{"formula": "Pb3Yb2SnTe6", "sg": "P3m1", "xc": "r2SCAN+rVV10", "remark": "with spin-orbit coupling", "signed distance to the hull of all other phases (positive above) [meV/atom]": 45}
{"formula": "ZnNiFeInO₅", "sg": "P3m1", "xc": "r2SCAN+U", "V/N [A^3/atom]": 11.4}
{"formula": "YC", "sg": "Cmcm", "xc": "r2SCAN+rVV10", "magnetic moment per atom [μB/atom]": 0.09}
{"formula": "SnBi", "sg": "P3̄m1", "xc": "r2SCAN+rVV10", "V/N [A^3/atom]": 36.1}
{"formula": "InSi", "sg": "P-43n", "xc": "r2SCAN", "V/N [A^3/atom]": 22.7}
{"formula": "Fe₁₁O₁₂", "sg": "P1̄", "xc": "r2SCAN+U", "ρ [g/cm3]": 5.63, "signed distance to the hull of all other phases (positive above) [meV/atom]": 40}
{"formula": "Zr2GeO2", "sg": "P-1", "xc": "r2SCAN", "ρ [g/cm3]": 6.09, "signed distance to the hull of all other phases (positive above) [meV/atom]": 63, "atomisation energy per atom [eV per atom]": 6.72, "N(E_F) [per eV per atom]": 0.17}
{"formula": "LiV2OF7", "sg": "P-4c2", "xc": "r2SCAN+U+rVV10", "magnetic moment per atom [μB/atom]": 0.00}
{"formula": "TlPd₂TiO₅", "sg": "Pmmm", "xc": "r2SCAN", "ΔH_f [eV per atom]": -1.50}
{"formula": "TiTeF₈", "sg": "Pca2₁", "xc": "r2SCAN+rVV10", "magnetic moment per atom [μB/atom]": 0.00}
{"formula": "MnTa₉Nb₂S₆", "sg": "Pma2", "xc": "r2SCAN+rVV10", "maximum local magnetic moment [μB]": 3.40, "μ_0M [T]": 0.13, "absolute spin polarisation at the Fermi level [%]": 30, "ferromagnetic stabilization energy relative to the lowest competing magnetic order [meV per magnetic atom]": 12}
{"formula": "AuHfTiO5", "sg": "P21/c", "xc": "r2SCAN+U", "ρ [g/cm3]": 8.40, "signed distance to the hull of all other phases (positive above) [meV/atom]": 57}
{"formula": "Be₄Ni₃Al₅O₁₆", "sg": "P1̄", "xc": "HSE06", "ΔH_f [eV per atom]": -2.51}
{"formula": "TiMn₃RuP₄", "sg": "C2/m", "xc": "r2SCAN+rVV10", "magnetic moment per atom [μB/atom]": 0.39}
{"formula": "WCo₆Ge", "sg": "Fm3̄m", "case": "u: 7.9, j: 0.93, double counting: fixed, bands: r2scan, kelvin: 600", "xc": "r2SCAN+DMFT at 600 K with U = 7.9 eV, J = 0.93 eV and a fixed double counting, paramagnetic", "E_g (DMFT, paramagnetic) [eV]": 0.0, "maximum persistent local magnetic moment along one axis in the paramagnetic state (DMFT) [μB]": 0.23, "highest DMFT-calculated instantaneous local moment along the quantization axis [μB]": 1.44}
{"formula": "YNiRuIrPdZn", "sg": "P3m1", "xc": "r2SCAN", "remark": "the magnetic order is undecided", "magnetic moment per atom [μB/atom]": 0.01}
{"formula": "Mo₅Si₂", "sg": "I4₁/amd", "xc": "r2SCAN", "ΔH_f [eV per atom]": -0.29}
{"formula": "Be₄Ga₂Ge₃SiN₁₀", "sg": "C2", "case": "(111̄) facet", "xc": "r2SCAN", "remark": "may be polar", "surface energy σ [J m⁻²]": 2.53}
{"formula": "K₃OsNb₂O₉", "sg": "Cmcm", "case": "transition: Néel", "xc": "HSE06 fit to orders", "Weiss temperature θ from exchange constants fitted to HSE06 spin-configuration energies [K]": -635}
{"formula": "AuGeP", "sg": "P213", "xc": "r2SCAN+rVV10", "bulk modulus B [GPa]": 122}
{"formula": "ZnAu3GaSe4", "sg": "P1", "xc": "r2SCAN+rVV10", "ρ [g/cm3]": 7.96, "signed distance to the hull of all other phases (positive above) [meV/atom]": 140, "atomisation energy per atom [eV per atom]": 3.27}
{"formula": "Ti₃Mo", "sg": "Immm", "xc": "r2SCAN", "ρ [g/cm3]": 5.98, "signed distance to the hull of all other phases (positive above) [meV/atom]": 18, "atomisation energy per atom [eV per atom]": 4.97, "N(E_F) [per eV per atom]": 1.21}
{"formula": "NaMn₂NS", "sg": "P4mm", "xc": "r2SCAN", "V/N [A^3/atom]": 17.0}
{"formula": "germanium diphosphide", "sg": "Pbam", "case": "start: r²SCAN", "xc": "G₀W₀@r2SCAN", "smallest direct energy gap from single-shot GW with r²SCAN orbitals and eigenvalues [eV]": 2.03, "difference between the direct and fundamental band gaps (G0W0 from r2SCAN) [eV]": 0.00}